Computed values

With a fit to the RPA's screening (on r²SCAN's bands), we obtain for pyrite-type GeN2 an inverse screening length of 1.55 Å⁻¹. With a fit to the RPA's screening (on r²SCAN's bands), we obtain for KCu2VSe4 in Ama2, no. 40 an inverse screening length of 1.21 Å⁻¹. With a fit to the RPA's screening (on r²SCAN's bands), we obtain for Ba3Ga3NbSi2O14 in P321 an inverse screening length of 1.38 Å⁻¹. Calculations on MgAl10O16 in Cm, no. 8 with a fit to the RPA's screening (on r²SCAN's bands) yield an inverse screening length of 1.46 Å⁻¹. With a fit to the RPA's screening (on r²SCAN's bands), we obtain for Li3SbO4 in P2/c, no. 13 an inverse screening length of 1.41 Å⁻¹. Calculations on Sr2ScTaO6 in P21/c with a fit to the RPA's screening (on r²SCAN's bands) yield an inverse screening length of 1.42 Å⁻¹. With a fit to the RPA's screening (on r²SCAN's bands), we obtain for Bi2TeSe2 in Pnma, no. 62 an inverse screening length of 1.17 Å⁻¹. With a fit to the RPA's screening (on r²SCAN's bands), we obtain for KAsO3 in P-1 an inverse screening length of 1.32 Å⁻¹. With a fit to the RPA's screening (on r²SCAN's bands), we obtain for ordered MgTe0.75Se0.25 in P-4m2, no. 115 an inverse screening length of 1.10 Å⁻¹. With a fit to the RPA's screening (on r²SCAN's bands), we obtain for Ag2MgSiTe4 in I-4, no. 82 an inverse screening length of 1.14 Å⁻¹. With a fit to the RPA's screening (on r²SCAN's bands), we obtain for LiNbO2 in P63/mmc, no. 194 an inverse screening length of 1.43 Å⁻¹. Calculations on YAlTeO6 in P-31c, no. 163 with a fit to the RPA's screening (on r²SCAN's bands) yield an inverse screening length of 1.43 Å⁻¹. Calculations on Ruddlesden–Popper Sr3Ti2O7 in I4/mmm with a fit to the RPA's screening (on r²SCAN's bands) yield an inverse screening length of 1.41 Å⁻¹. With a fit to the RPA's screening (on r²SCAN's bands), we obtain for CuAl5S8 in P-42m, no. 111 an inverse screening length of 1.25 Å⁻¹. Calculations on FeSi-type OsSi with a fit to the RPA's screening (on r²SCAN's bands) yield an inverse screening length of 1.51 Å⁻¹. Calculations on Mg2Al2S5 in P-3m1, no. 164 with a fit to the RPA's screening (on r²SCAN's bands) yield an inverse screening length of 1.25 Å⁻¹.